The Pb_Al defect (site 4 of 4) in Ta₂NbAl₉ (space group I4/mmm) (on 1 of 36 sublattice sites) was studied in SevenNet-l3i5 (machine-learned potential), where its substitution energy equals 1.76 eV.